DFT results

- GaP, C(Ga), q = +1: hybrid DFT (HSE06) on-site IFC of C (isotropic) 13.8 eV/Å²
- cubic BP, C(B), q = +1: DFT (r2SCAN) on-site IFC of C (isotropic) 19.1 eV/Å²
- alpha-Ga2O3, C(Ga), charge state +1, C relaxed off-center: DFT (PBEsol) on-site force constant of C along the softest direction 20.8 eV/Å², on-site force constant of C along the intermediate principal axis 63.1 eV/Å², on-site force constant of C along the stiffest direction 63.1 eV/Å²
- MgO, C(i), neutral defect with 2 unpaired electrons: DFT (PBEsol) on-site force constant of C along the softest direction 10.5 eV/Å², on-site force constant of C along the intermediate principal axis 10.5 eV/Å², on-site force constant of C along the stiffest direction 58.7 eV/Å²
- cubic BAs, C(i), defect charge +1, spin magnetic moment 1 μB: DFT (r2SCAN) on-site force constant of C along the softest direction 4.2 eV/Å², on-site force constant of C along the intermediate principal axis 26.3 eV/Å², on-site force constant of C along the stiffest direction 44.5 eV/Å²
- rutile SnO2 (#136), C(O), relaxed off-site C, interstitial–vacancy-like configuration, defect charge +4: hybrid DFT (HSE06) (remark: rough, as a distortion around the defect is nearly unstable) on-site force constant of C along the softest direction 24.0 eV/Å², on-site force constant of C along the intermediate principal axis 66.5 eV/Å², on-site force constant of C along the stiffest direction 71.3 eV/Å²